At the r2SCAN meta-GGA level, TiIr3/SiGe(001) shows an interface energy of 0.26 J/m².

According to r2SCAN meta-GGA, YAu/H-terminated diamond(111) has an interface energy of -0.01 J/m².

According to r2SCAN meta-GGA, HfGe2/CdZnTe2(001) has an interface energy of 0.61 J/m².

According to r2SCAN meta-GGA, V3Sb/ZnO(10-10) has an interface energy of -0.38 J/m².

At the r2SCAN meta-GGA level, TiPt8/InGaAs2(001) shows an interface energy of 0.36 J/m².

According to r2SCAN meta-GGA, Ga on AlAs(001) has an interface energy of 0.67 J/m².

At the r2SCAN meta-GGA level, PtSn2/BP(110) shows an interface energy of 1.39 J/m².

According to r2SCAN meta-GGA, V/AlGaAs2(001) has an interface energy of 0.44 J/m².

According to r2SCAN meta-GGA, YNi on InAlP2(001) has an interface energy of -1.41 J/m².

According to r2SCAN meta-GGA, YCu2/6H-SiC(0001) has an interface energy of 1.24 J/m².

At the r2SCAN meta-GGA level, OsO2/ZnO(0001) shows an interface energy of 0.68 J/m².

According to r2SCAN meta-GGA, Pd2As/BeTe(001) has an interface energy of 0.86 J/m².

According to r2SCAN meta-GGA, ScGa/InP(001) has an interface energy of -0.33 J/m².

At the r2SCAN meta-GGA level, NbZn3/Si(110) shows an interface energy of 0.79 J/m².

At the r2SCAN meta-GGA level, Zr3Au/AlGaN2(0001) shows an interface energy of -0.32 J/m².

According to r2SCAN meta-GGA, TaC/Ge(110) has an interface energy of 1.49 J/m².

At the r2SCAN meta-GGA level, RuAl/α-Ga2O3(0001) shows an interface energy of 0.25 J/m².

According to r2SCAN meta-GGA, Ta on Ga2AsSb(110) has an interface energy of 0.73 J/m².

According to r2SCAN meta-GGA, Sr/ZnS(001) has an interface energy of -4.12 J/m².

At the r2SCAN meta-GGA level, LaZn on Ge(001) shows an interface energy of -1.39 J/m².

According to r2SCAN meta-GGA, V3Si/Si(001), with interfacial Mg has an interface energy of 1.11 J/m².

According to r2SCAN meta-GGA, ZrSi2/Si(001), with interfacial Sn has an interface energy of 0.99 J/m².

At the r2SCAN meta-GGA level, Zr2Si/ZnS(110) shows an interface energy of 0.20 J/m².

According to r2SCAN meta-GGA, Ir2P/6H-SiC(0001) has an interface energy of 1.10 J/m².